First-principles data

At the BEEF-vdW level, CoNi3Si4 (R3) shows a DOS near E<sub>F</sub> (about ±0.2 eV) of 0.276 states/eV per atom.